Crystal; System; Method; Remark; Gibbs energy of the reactant complex relative to the separated reactants (25 °C) [kJ/mol]; Gibbs energy of the first transition state relative to the separated reactants (Ge-O forms, Ge-Si breaks and H transfer, 25 °C) [kJ/mol]; Gibbs energy of the intermediate relative to the separated reactants (with the bond broken and a new group on the center, 25 °C) [kJ/mol]; Gibbs energy of the product complex relative to the separated reactants (25 °C) [kJ/mol]
aqueous cleavage of the Ge-Si bond of Ge(OSiH3)2(SiH3)-SiH3 (a cluster model of SiGe under its native oxide) by water; pure water, 3 explicit water molecules added, direct reaction, no adduct formed; LC-ωPBE-D3(BJ)/SMD//B3LYP-D4; this method missed its lab check; 20.9; 166.0; 162.3; -4.1